Calculated properties

When a free-standing (001) slab of antipolar orthorhombic (Pbca) ZrO₂ with 6 cation layers (Miller indices referred to the 10.1 × 5.3 × 5.1 Å cell, unpassivated, 1 Al_Zr + 1 H_i per 53 Å² surface cell, dopants in the outermost cation layer) is calculated with LDA on r²SCAN+rVV10 geometries (remark: the same calculation in r2SCAN+rVV10 missed its lab check; includes a lasting rearrangement of the host with the dopants in the middle; includes a rearrangement of a face with the dopants in the middle), the energy change on moving Al from the slab center to the given site (negative if downhill) is -1.744 eV per Al.